DFT results

Q: What does vdW-DF3-opt2 give for wurtzite InAs (P63mc)?
A: The E_f is -0.22 eV atom⁻¹.
In experiments on InAs (F-43m), the formation enthalpy is -58.6 kJ/mol (298 K).

Task: estimate the r²SCAN result for tetragonal Ga₂GeSe (I4̄2d).
Answer: E_f -0.35 eV atom⁻¹

Task: estimate the rev-vdW-DF2 result for tetragonal ZrNi₂Ge₃ (I4/mmm) (remark: doubtful: it includes the strain energy of another functional's geometry).
Answer: E_f -0.50 eV atom⁻¹

Q: What does HSE give for tetragonal Hf₂Ti₄In₂C (I4/mmm) (remark: doubtful: it includes the strain energy of another functional's geometry)?
A: The E_f is -0.37 eV atom⁻¹.

Q: What does PET-MAD-S 1.6 (machine-learned potential) give for monoclinic Cu₂In₂S₃Te (C2)?
A: The E_f is -0.56 eV atom⁻¹.

Q: What does r2SCAN+rVV10 give for CaAuAgIn (F-43m) (remark: doubtful: it includes the strain energy of another functional's geometry)?
A: The E_f is -0.49 eV atom⁻¹.

Q: What does r²SCAN give for tetragonal Ag₂SiAs₂ (I4̄2d)?
A: The E_f is -0.02 eV atom⁻¹.

Q: What does r2SCAN+rVV10 give for tetragonal Ni₅AlSe₂ (I4/mmm)?
A: The E_f is -0.42 eV atom⁻¹.

Task: estimate the GGA-PBEsol result for MgZn5GeO8 (Immm).
Answer: E_f -1.68 eV atom⁻¹

Task: estimate the GGA-PBEsol result for monoclinic CdHg₂Zn₂S₅ (Cm).
Answer: E_f -0.50 eV atom⁻¹

Q: What does MACE-MPA-0 (machine-learned potential) give for TiCu7Au2 (C2/m)?
A: The E_f is -0.06 eV atom⁻¹.

Q: What does BEEF-vdW give for monoclinic Ag₂HgSnS₃Te (Cm) (remark: doubtful: it includes the strain energy of another functional's geometry)?
A: The E_f is -0.19 eV atom⁻¹.

Q: What does HSE give for HfTiNbSi6 (Imm2) (remark: doubtful: it includes the strain energy of another functional's geometry)?
A: The E_f is -0.38 eV atom⁻¹.

Q: What does r2SCAN+D3(BJ) give for rhombohedral InAl₂B₂As₅ (R3m)?
A: The E_f is -0.07 eV atom⁻¹.

Q: What does LAK give for monoclinic Cs₂KHSe₂O₈ (C2/m) (remark: doubtful: it includes the strain energy of another functional's geometry)?
A: The E_f is -1.43 eV atom⁻¹.

Task: estimate the r²SCAN result for hexagonal HfV₆Ge₆ (P6/mmm).
Answer: E_f -0.46 eV atom⁻¹

Task: estimate the GGA-PBEsol result for orthorhombic AlGaSiO₅ (Cmc2₁).
Answer: E_f -2.56 eV atom⁻¹

Q: What does GGA-PBEsol give for tetragonal Sr₅Pt₂Sn (I4/mcm)?
A: The E_f is -0.69 eV atom⁻¹.

Q: What does optB86b-vdW give for a freestanding sheet of molybdenum(IV) telluride?
A: The E_f is -0.16 eV atom⁻¹.

Task: estimate the BEEF-vdW result for LiMgPdSn-type CrFeCoGe (remark: doubtful: it includes the strain energy of another functional's geometry).
Answer: E_f -0.03 eV atom⁻¹

Task: estimate the TM result for orthorhombic B₅N₄P (Imm2) (remark: doubtful: it includes the strain energy of another functional's geometry).
Answer: E_f -0.75 eV atom⁻¹

Task: estimate the GGA-PBEsol result for tetragonal ZrTiNb₂Ni₄Si₈ (I4mm).
Answer: E_f -0.67 eV atom⁻¹

Task: estimate the r²SCAN result for tetragonal Ni₄Cu₄Zn (I4/mmm).
Answer: E_f -0.01 eV atom⁻¹

Q: What does r2SCAN+SOC give for Rh8Cu (I4/mmm) (remark: doubtful: it includes the strain energy of another functional's geometry)?
A: The E_f is 0.05 eV atom⁻¹.